DFT results

HSE06 on r2SCAN geometries run on low-density a-InGaZnO4 model with ρ = 4.75 g·cm⁻³, O atom (bonded to 4 Zn; 3.71 Å from the defect) at an O vacancy holding two H (charge +2; as one H on metal and a hydroxyl; the missing O was bonded to 1 In and 3 Zn; nearest metals Zn at 1.9 Å, In at 1.9 Å, Zn at 2.0 Å, Zn at 3.1 Å and Zn at 3.2 Å) (remark: such values missed their lab check; a learned potential made the glass) finished: ¹⁷O quadrupolar coupling constant C_Q = -2.70 MHz